## BaSrSi4 [P2/m]
RPA@r²SCAN results
energy of mixing from BaSi2 and SrSi2 in the P-3m1 structure: 0.191 meV/atom